formula & symmetry & case & functional & remark & result \\
\hline
Na₂BaMg(PO₄)₂ & #147 & T = 300 K & r2SCAN meta-GGA & - & a-axis lattice thermal conductivity 2.1 W/m-K; lattice contribution to the b-axis thermal conductivity 2.1 W/m-K; c-axis lattice thermal conductivity 1.7 W/m-K \\
chalcopyrite-type ZGP & - & - & r2SCAN meta-GGA & signs depend on the cell's orientation & piezoelectric coefficient d14 -0.7 pC/N; piezoelectric coefficient d36 -1.4 pC/N \\
CaIn2As2 & R-3m & - & r²SCAN+rVV10 & - & 298 K rms displacement ⟨u_c²⟩^(1/2) of calcium atoms 0.113 Å; root mean square atomic displacement (Ca, ⊥ c, 298 K) 0.104 Å; 298 K rms displacement ⟨u_c²⟩^(1/2) of indium atoms 0.103 Å; root mean square atomic displacement (In, ⊥ c, 298 K) 0.105 Å; 298 K rms displacement ⟨u_c²⟩^(1/2) of arsenic atoms 0.108 Å; root mean square atomic displacement (As, ⊥ c, 298 K) 0.092 Å \\
KAsO2 & Pbcm & - & r2SCAN meta-GGA & - & largest ωLO among the polar modes 860 cm⁻¹ \\
Zr₂Pd₂InSb & #122 & - & HSE06 + SOC & - & σaa/τ at zero doping and T = 300 K 1.5e-05 ×10¹⁸ per Ω m s; σaa/τ at zero doping and T = 600 K 0.024 ×10¹⁸ per Ω m s; σaa/τ at zero doping and T = 900 K 0.35 ×10¹⁸ per Ω m s; c-axis electrical conductivity per relaxation time σ/τ of the undoped material at 300 K 1.4e-05 ×10¹⁸ per Ω m s; c-axis electrical conductivity per relaxation time σ/τ of the undoped material at 600 K 0.023 ×10¹⁸ per Ω m s; c-axis electrical conductivity per relaxation time σ/τ of the undoped material at 900 K 0.33 ×10¹⁸ per Ω m s \\
Ca₂Ge₇O₁₆ & #117 & - & r2SCAN meta-GGA & - & single-axis rms displacement u_rms (Ca, 298 K) 0.094 Å; single-axis rms displacement u_rms (Ge, 298 K) 0.068 Å; single-axis rms displacement u_rms (O, 298 K) 0.086 Å \\
Bi₂O₂(SO₃) & #1 & - & r²SCAN + SOC & - & intrinsic Seebeck coefficient at 900 K with DOS scattering -299 uV/K \\
PbTi3O7 & P21/m & - & r2SCAN meta-GGA & - & single-axis rms displacement u_rms (Pb, 298 K) 0.095 Å; single-axis rms displacement u_rms (Ti, 298 K) 0.068 Å; single-axis rms displacement u_rms (O, 298 K) 0.081 Å \\
Sr₆YAl(BO₃)₆ & #148 & conduction-band electrons & r²SCAN + SOC & - & maximum power factor per unit relaxation time (PF/τ) at 300 K 2.9 ×10¹⁰ W/(m K² s); maximum power factor per unit relaxation time (PF/τ) at 600 K 7.8 ×10¹⁰ W/(m K² s); maximum power factor per unit relaxation time (PF/τ) at 900 K 12 ×10¹⁰ W/(m K² s) \\
ZnAl2Te2Se2 & P1 & at 300 K & r²SCAN+rVV10 & - & third-order anharmonic force in classically sampled thermal configurations as a percent of the harmonic force 18; four-phonon scattering as a percentage of all scattering of heat-carrying phonons 7; off-diagonal contribution to lattice thermal conductivity in percent 0.00 \\
Pr2Br5 & P21/m & - & r²SCAN+rVV10 & - & V/N 31.1 Å3/atom \\
AgHg₂InS₄ & #121 & - & r²SCAN+rVV10 & - & minimum indium–sulfur bond distance d_min 2.47 Å; minimum silver–sulfur bond distance d_min 2.53 Å; minimum mercury–sulfur bond distance d_min 2.56 Å \\
K3CoF6 & C2/m & - & r²SCAN+U & has imaginary modes & largest imaginary phonon frequency -54 cm⁻¹; highest phonon frequency ω_max 550 cm⁻¹; zone-center wavenumber νLO of the highest longitudinal mode 550 cm⁻¹ \\
CaMgAu₅ & #119 & - & r2SCAN meta-GGA & - & electrical resistivity along the a axis at 300 K 16 μΩ·cm; c-axis resistivity at 300 K 19 μΩ·cm \\
SC16 cuprous chloride & - & - & r2SCAN meta-GGA & - & single-axis rms displacement u_rms (Cu, 0 K) 0.057 Å; single-axis rms displacement u_rms (Cl, 0 K) 0.056 Å \\
Tl2HgSiSe4 & I-42m & - & r²SCAN+rVV10 & - & calculated min. direct gap (incl. SOC) 0.89 eV \\